Simulation summary

Compound, Symmetry, System, Theory, Remark, Result
bond-breaking step that turns adsorbed Hf(NH3)F3 into adsorbed Hf(NH2)F3 plus hydrogen adatom on Hf/N-terminated HfN(100), -, -, optB88-vdW//rev-vdW-DF2, this method puts whole depositions too far uphill, ΔrE for separately adsorbed species -1.62 eV
"*RhF6 → *RhF5 + *F on NH*-precovered Rh(111), 6.0 NH* nm⁻²", -, in-plane cell area 1.01 nm², r2SCAN+rVV10//rev-vdW-DF2, "the same calculation in rev-vdW-DF2 missed its lab check on clean surfaces' barriers; the energy of spin polarization is rev-vdW-DF2's; the layer rearranges into a higher form than its reference, and a lower one may exist; the slab's lower magnetic state isn't used", activation energy from the adsorbed reactant 0.58 eV
clean Ir(111), -, "surface Ir atom (bonded to 9 Ir, and to O of the adsorbate; 0.1 Å above the adsorbate-free surface's top heavy atom; one of 3 alike) beside intact adsorbed Ti(OMe)4, adsorption density 0.98 nm⁻²", RPBE ΔSCF on r2SCAN+rVV10 geometries, "its lab check passed, but had no case like this", "Ir 4f7/2 BE (vs. EF, one-point calibration to experiment) 60.69 eV; XPS chemical shift of Ir 4f7/2 from the substrate component -0.12 eV"
alpha-Al2O3, R-3c, "C on Al's site next to Mg on Al's site, in its lowest form at each charge", DD-r2SCAN, not checked against measurements, "E(0/−) - E_VBM 6.07 eV; dε(0/-1)/dP, referenced to the VBM -9 meV/GPa; shift per unit pressure of the (0/-1) trap depth measured from the conduction band edge, EC − ET 59 meV/GPa"
transition state of the gas-phase reaction MoCp2 + SiH(OSiH3)3 → MoH(Si(OSiH3)3)Cp2, -, triplet path; second reactant: a molecular model of a hydride; surface modeled: silica, ωB97X-D3(BJ), -, imaginary frequency magnitude 80 cm^-1; Hirshfeld fragment charge (first reactant) 0.21 e; integrated spin density on the atoms of reactant 1 1.83
F⁻ attack on a Hf(OH)3-OHf(OH)3 cluster representing HfO2 with Hf–O bond rupture in aqueous medium, -, "3 additional explicit water molecules, 1 M etchant, pathway in which the metal first binds the incoming group", LC-ωPBE-D3(BJ)/SMD//B3LYP-D4, "this method missed its lab check; includes the metal's uptake of water; the metal may hold too few waters; forms with a further bridge, which can be much lower, were left out", "ΔG(separated reactants → reactant complex) at 25 °C -61.6 kJ/mol; relative Gibbs energy of TS1 (Hf-F formation, 25 °C, separated reactants taken as zero) -55.0 kJ/mol; relative free energy of the pre-cleavage intermediate carrying a new non-aqua ligand on the metal (25 °C, sum of isolated reactants set to zero) -127.9 kJ/mol; ΔG of TS2 vs. separated reactants (Hf–O cleavage, 25 °C) -68.4 kJ/mol; free energy of the product complex with respect to the isolated reactants at 25 °C -75.0 kJ/mol"
3R-like WSi2N4 homobilayer with the stacking sequence AbBcBbA BcCaCcB, -, "out-of-plane pressure of 2 GPa, stacking labeled bottom to top, anions in uppercase", r2SCAN+rVV10, not checked against measurements, E_VBM(Γ) − E_vac (top side) -4.967 eV; fraction of the VBM state localized on layer 1 from the bottom 94 %; fraction of the VBM state localized on layer 2 from the bottom 6 %; K-point conduction-band minimum (CBM) measured from the upper-surface vacuum level -2.943 eV; share of the CBM partial charge density in layer 1 from the bottom 0.00 %; share of the CBM partial charge density in layer 2 from the bottom 100 %
interstitial nitrogen near the interface of SiO2 on Si3N4, -, "1.1 Å into the amorphous SiO2 from interface 2, bonded to 1 N + 1 Si at charge +1, bonded to 3 Si at charge -3, Fermi level at the VBM of amorphous Si3N4, against N2 molecules", HISS, one site in one model; its depth differs with its charge; not checked against measurements, E_f (q = +1) 2.43 eV
zincblende indium phosphide, #216, "selenium-carbon pair (Se_P–C_P), charge 0, atom: C with 4 In at 2.20 to 2.24 Å, part of the defect", PBEsol ΔSCF on r2SCAN geometries, such values missed their lab check; one k-point can split like atoms by about 0.3 eV, ΔEB(C 1s) relative to C_P (q = -1) 0.28 eV
gaseous BCl2(OPh), -, name: dichloro(phenoxy)borane, binary-encounter-Bethe (BEB) theory on G0W0 levels//ωB97X-D3(BJ), not checked against measurements, "kiz (Maxwellian, Te = 2 eV) 5.2e-16 m³/s; kiz (Maxwellian, Te = 3 eV) 4.3e-15 m³/s; kiz (Maxwellian, Te = 5 eV) 2.9e-14 m³/s; kiz (Maxwellian, Te = 10 eV) 1.6e-13 m³/s"
fluorine substituting for oxygen in amorphous indium gallium zinc oxide (In:Ga:Zn = 10:1:1), -, "at an O site with original In–O bond lengths of 2.09, 2.15, 2.26 and 2.42 Å", HSE06 (relaxed in HSE06), a learned potential made the glass; not checked against measurements; one site in one model, "Fermi level, counted upwards from the conduction band minimum, at which the ion takes two electrons and parts into a neutral O vacancy and a distant ion (charge +1) 0.71 eV"
a-InZnO (In:Zn = 1:2), -, "Zn atom (bonded to 4 O; 2.64 Å from the defect) at interstitial H (charge +1; as a hydroxyl; nearest metals Zn at 2.4 Å, Zn at 2.4 Å, Zn at 2.5 Å, Zn at 2.6 Å and In at 2.8 Å)", HSE06 on r2SCAN geometries, such values missed their lab check; a learned potential made the glass, QCC C_Q for Zn-67 -6.5 MHz
amorphous SiO2 with 4.1 OH per nm², -, "reaction O-H* + O-Mg(EtCp)* → (O)2Mg* + EtCpH (later ligand exchange; following O-H* + Mg(EtCp)2 → O-Mg(EtCp)* + EtCpH; the grafted Mg is bonded to one O and one OH of the surface), 1.45 nm² cell", HSE06-D3(BJ)//r2SCAN+rVV10, not checked against measurements; one patch of a glass that a learned potential made, energy of reaction including desorption of the gaseous product 2.24 eV; ΔE_rxn to the separated products at the best site found 1.80 eV; reaction energy excluding product desorption 0.15 eV; gaseous product desorption energy 2.09 eV
monoclinic HfO2, P21/c, "C on O's site next to Sr on Hf's site, charge -1, spin 1/2, on the O site with 3 Hf at a mean 2.08 Å, about C1 symmetry, nucleus: Hf with 7 O at 2.04 to 2.23 Å, 3.11 Å from the atom with the most spin", HSE06, -, local spin population from Voronoi analysis 0.009 electrons; s-orbital spin population in the atom's PAW sphere 0.001 electrons; PAW-sphere p spin population of the atom 0.001 electrons; d-projected spin magnetization within the atom's PAW sphere 0.008 electrons
hafnon (hafnium silicate), -, "cobalt incorporated on the hafnium sublattice (Co_Hf), charge -3, spin 1, about C2v symmetry, nucleus: O with 1 Si at 1.63 Å and 2 Hf at 2.05 to 2.38 Å, 4.57 Å from the atom with the most spin, mean of 2 alike", PBEsol on HSE06 geometries, -, isotropic hyperfine parameter a for ¹⁷O -1.98 MHz; anisotropic part b of the ¹⁷O hyperfine interaction (A∥ = a_iso + 2b) -0.24 MHz; quadrupolar coupling constant χ of oxygen-17 -2.63 MHz; local spin population from Voronoi analysis 0.002 electrons
reaction Al(C2H5)2(EtCp)* → Al(C2H5)(EtCp)* + C2H5* on Al-terminated Ni2Al3(10-11), -, -, harmonic transition-state theory on RPBE//rev-vdW-DF2, "an adsorbate's ring lies on the surface, and has nearly left its metal", "log10 of the forward rate constant in s⁻¹ at 200 °C 3.4; log10 of the forward rate constant in s⁻¹ at 300 °C 4.9; log10 of the forward rate constant in s⁻¹ at 400 °C 6.0; log10(k_rev/s⁻¹) at 300 °C, per site at unit coverages -0.5"
"bare WC(0001), ending in W", -, "ordered monolayer of the carboxylic acid C19H38O2 (R-COOH → RCOO* + ½ H2, R = octadecyl)", optB88-vdW on rev-vdW-DF2 geometries, "this kind of calculation missed its lab check; at one density or more, a carboxylate has bent over, and binds through its carbon too", SAM packing density with the lowest energy per adsorbate (3.9 vs 4.55 vs 5.47) 5.47 molecules/nm²
complex between the products Pt(CH3CH2O)F5 and HF of the gas-phase PtF6 + CH3CH2OH protolysis, -, triplet spin state, PBE0-D3(BJ)//ωB97X-D3(BJ), not checked against measurements; strong spin-orbit coupling is left out, ΔH(298 K) relative to separated reactants -180.9 kJ/mol
zincblende zinc sulfide, #216, "tin incorporated on the sulfur sublattice (Sn_S), using elemental reference phases for the atomic chemical potentials", HSE06, not checked against measurements, formation energy (EF = Eg/2) 5.19 eV; favoured charge state with the Fermi energy at the middle of the band gap 0.00 e; defect formation energy of the +4 charge state for EF at the valence band edge 1.56 eV; defect formation energy of the +3 charge state for EF at the valence band edge 2.17 eV; defect formation energy of the +1 charge state for EF at the valence band edge 3.52 eV; defect formation energy of the 0 charge state for EF at the valence band edge 5.19 eV
bare β-Si3N4(0001), -, "band of the antisymmetric C-H stretch of CH3 bonded to N (the 3rd highest in wavenumber of 3 such; one mode per cell) at the reacting site after the step SiMe3(NMe2) → SiMe3* + NMe2*, 1.5 nm² cell", r2SCAN+rVV10, not checked against measurements; the product may have lower forms, "integrated IR absorption intensity per cell, polarised along the surface normal 4.8 km/mol"
hexagonal gallium nitride, -, "sulfur-cadmium pair (S_N–Cd_Ga), charge 0, Cs symmetry, local vibrational mode: the 3rd highest of 3, mainly a stretch of Cd-S, in a phonon gap", r²SCAN, "its lab check passed, but had no case like this", ω_harm 375 cm^-1; vibrational frequency in the harmonic approximation with the defect's sulfur-32 replaced by sulfur-34 367 cm^-1
Ru at the Ir(111)/TiN(001) coincidence interface, -, "Γ = 1/1.02 atoms/nm², 16:11 interface supercell, twisted by 4.3°, TiN lattice strained 3.6% and 0.3%", r²SCAN, "not checked against measurements; an idealized interface, with no sites tried inside the TiN", "E_seg,min (from a bulk Ir substitutional site, negative if bound) 0.01 eV"
"In-Ga-Zn oxide (amorphous, 2:1:3 metal atomic ratio)", -, "Zn atom (bonded to 4 O at 1.88 to 2.03 Å), pristine, quenched model 4", r2SCAN with semicore states, such values missed their lab check; a learned potential made the glass, QCC C_Q for Zn-67 -23.7 MHz
"ZrO2 in the monoclinic P21/c phase, anion-doped with S on 1.56% of anion sites", -, unstrained Zr32O63S supercell, r2SCAN+rVV10, not checked against measurements, energy relative to the polar orthorhombic Pca2_1 phase -38.0 meV per formula unit
"In-Ga-Zn oxide (amorphous, 3:2:1 metal atomic ratio)", -, "O atom (bonded to 2 Ga and 1 Zn; 2.56 Å from the defect) at interstitial H (charge -1; as H on metal; nearest metals Zn at 1.7 Å, Zn at 1.8 Å, Ga at 3.1 Å, Zn at 3.1 Å and Ga at 3.2 Å)", LAK on r2SCAN geometries, such values missed their lab check; a learned potential made the glass; usually not the lowest form at this charge, C_Q (e²qQ/h) of ¹⁷O 5.25 MHz
Ga on Al's site near the interface of Al2O3 on Al0.25Ga0.75N(0001), -, "1.7 Å into the amorphous Al2O3 from interface 1, the Ga face, (0001), of Al0.25Ga0.75N against Al2O3, at a site bonded to 5 O", HSE06, one site in one model; this method missed its lab check, effective Hubbard correlation energy U of the defect at charge -1 -1.07 eV
gas-phase reaction [La(NHMe)3]2 → 2 La(NHMe)3, -, -, a collision-limit estimate on ωB97M-V//PBE0-D3(BJ), not checked against measurements, log10 of the upper limit to the high-pressure-limit rate constant (s⁻¹) at 300 °C 0.0; log10 of the upper limit to the high-pressure-limit rate constant (s⁻¹) at 400 °C 2.8
interstitial H near the interface of SiO2 on Ge(001), -, "1.0 Å into the amorphous SiO2 from interface 2, bonded to 1 O at charge +1, bonded to 1 Ge at charge -1, Fermi level at the VBM of Ge, against H2 molecules", r²SCAN, "one site in one model; the H stays a proton, with its electrons on the stack's own atoms; not checked against measurements", E_f (q = 0) 1.05 eV
breakup of surface-bound Ru(CH2CHCHCH2)(CO)3 into adsorbed Ru(CH2CHCHCH2)(CO)2 and CO fragments on the (0001) face of ruthenium already carrying 7.5 NH per square nanometer, -, in-plane cell area 1.59 nm², harmonic transition-state theory on optB88-vdW//rev-vdW-DF2, "the same calculation in rev-vdW-DF2 missed its lab check on clean surfaces' barriers; a ligand is bound by another atom than usual; the layer has a lower arrangement that the search missed; may be too fast, as any rise to the separated fragments isn't counted", log10 of the forward rate constant in s⁻¹ at 200 °C 11.8; log10 of the forward rate constant in s⁻¹ at 300 °C 12.1; log10 of the forward rate constant in s⁻¹ at 400 °C 12.3
"GaAs(110), with one OH on each top Ga and one H on each top As", -, "band of the Ga-O stretch of OH bonded to Ga (3 modes per cell) at the reacting site after the step O-H* + SiMe3(NMe2) → O-SiMe3* + HNMe2, 1.4 nm² cell", PBEsol, "not checked against measurements; the product may have lower forms; rough, from few k-points", "integrated IR absorption intensity per cell, summed over both in-plane polarisations 160 km/mol"
the first transition state in the aqueous cleavage of the Si-Si bond of SiH(OSiH3)(SiH3)-SiH3 (a cluster model of silicon's native oxide) by OH⁻ with N(CH3)4⁺, -, "3 further explicit waters, etchant at 1 mol/L, its parts already together, associative path; at this point: Si-O forms and H transfer", ωB97M-V/SMD//B3LYP-D4, -, Si-Si Wiberg bond order (bond to the leaving group) 0.97; central Si atomic charge (IAO) 0.66 e; partial charge on the leaving silicon from intrinsic atomic orbital analysis 0.38 e; forming-bond Si–O Wiberg index 0.13
zincblende silicon carbide, -, "rhodium incorporated on the silicon sublattice (Rh_Si), 3C polytype, charge -1, spin 1, about Cs symmetry, nucleus: Rh with 4 C at 2.02 Å, part of the defect and with the most spin", DD-PBE0 on HSE06 geometries, "transition-metal guests' couplings missed their lab check; the ground state is unsure; the orbital term is left out, and may be large", ¹⁰³Rh isotropic hyperfine parameter a 10.6 MHz; anisotropic ¹⁰³Rh hyperfine constant b (A∥ = a + 2b) 2.11 MHz